Calculated properties

At the r2SCAN meta-GGA level, Ca2NbO6Y (No. 7) shows a ΔE_f of -3.38 eV per atom.
According to r2SCAN+U, Al3FeO8Sr2 (No. 4) has a ΔE_f of -3.07 eV per atom.